First-principles data

[DFT-r2SCAN] Tl5Sm3 (Cmcm): energy above the ground-state hull = 0.0 meV/atom, formation energy E_f calculated with spin–orbit coupling (SOC) = -0.514 eV per atom